Computed values

N2H4* → 2 NH2* on CH2CHCH2-precovered Mo(110) (2.7 CH2CHCH2/nm²), periodic surface cell of 1.12 square nanometres by RPBE//rev-vdW-DF2 (remark: any barrier to entering the layer is left out) => apparent activation energy relative to the gas-phase reactant -0.03 eV
dried amorphous SiO2 substrate with exposed, strained silicon sites and 1.4 × 10¹⁴ free OH groups per cm², surface Si atom (bonded to 4 O, and to N of the adsorbate; 1.5 Å below the adsorbate-free surface's top heavy atom) beside intact adsorbed SiMe3(NMe2), at a coverage of 0.69/nm² by r2SCAN ΔSCF on r2SCAN+rVV10 geometries (remark: its lab check passed, but had no case like this; one small patch, and a learned potential made the glass; the surface is metastable, as it has a lower form) => BE(Si 2p3/2) relative to E_vac of the surface prior to adsorption (single-line experimental calibration) 108.98 eV, XPS chemical shift of Si 2p3/2 from the substrate component 0.17 eV, initial-state Si 2p3/2 chemical shift referenced to the substrate signal 0.60 eV, core-hole screening contribution to the Si 2p3/2 BE shift relative to the substrate signal -0.43 eV
ZnGaInO4 (space group P2/m), S on the O site, cation-ordered structure, O site coordinated by 2 Ga + 2 Zn, average distance 2.03 Å, total magnetic moment 1 μB for q = +1 and 0 μB for q = 0, metastable configuration for q = 0 by HISS (remark: one charge is never the lowest (negative U); such values missed their lab check) => luminescence band width at 0 K for capture of an electron by the defect with charge +1 0.46 eV
(100)-oriented PtSi surface (space group Pnma), outer planes as cut: Si/Si/Pt/Pt at depths of 0.0/0.8/1.8/1.9 Å, axes: 5.7 × 3.6 × 6.0 Å by r2SCAN+rVV10//rev-vdW-DF2 (remark: not checked against measurements) => surface energy (at mid-range chemical potentials) 2.0 J/m²
Ru(C2H5) adsorbed on the Ru (10-15) facet by RPBE//rev-vdW-DF2 (remark: the same calculation in rev-vdW-DF2 missed its lab check) => formation energy w.r.t. Ru(s) + CH4(g) + H2(g) 1.60 eV
MeOH adsorbed on Si(110), with one H on each top Si atom, not dissociated, surface concentration 0.80E14 cm-2 by r2SCAN+rVV10 => Q_Bader(adsorbate), net -0.01 e, vacuum level shift ΔE_vac due to adsorption -0.10 eV
a-InGaZnO (In:Ga:Zn = 5:1:6) with one O atom replaced by N, O site with d(O–Zn) = 1.99, 2.12 Å and d(O–In) = 2.05, 2.31 Å in the defect-free cell, εF at CBM, μ = ½E(N2) and ½E(O2) by HISS (remark: a learned potential made the glass; not checked against measurements, and a related check on crystals missed; one site in one model) => formation energy at charge +1 6.36 eV, formation energy at charge -1 4.22 eV
PhSH adsorbed on hydroxylated anatase TiO2(001), with 4.7 terminal OH per nm², not dissociated, surface concentration 0.78E14 cm-2 by r2SCAN+rVV10 (remark: the real surface's reconstruction is left out) => Q_Bader(adsorbate), net 0.10 e, vacuum level shift ΔE_vac due to adsorption -0.08 eV